First-principles data

PBEsol predicts that ordered In₀.₇₅Ga₀.₂₅ [Cmmm] has a longest distance from In to its first shell of neighbours of 3.366 Å.